Calculated properties

r2SCANh gives trirutile Ta$_2$VO$_6$ (-1% biaxial strain in the (100) plane) (remark: not the ground state) a largest local spin magnetic moment μ$_{spin}$ of 2.491 μB.
LDA+U predicts that Rb2MnF4 in I4/mmm has a largest local spin magnetic moment μ$_{spin}$ of 4.664 μB.